Calculated properties

Within r²SCAN+U, Mg2Mn(PO4)2 (P21/c) is found to have a specific heat capacity at 300 K of 0.735 J/(g K).
ordered Mg0.5Zn0.5O (Pmc21) was studied in r2SCAN, where its specific heat capacity at 300 K equals 0.630 J/(g K).
Within r²SCAN+rVV10, stannite Cu2CdSiTe4 is found to have a specific heat capacity at 300 K of 0.246 J/(g K).
Within r²SCAN+rVV10, ordered MoSe1.5S0.5 (P3m1) is found to have a specific heat capacity at 300 K of 0.292 J/(g K).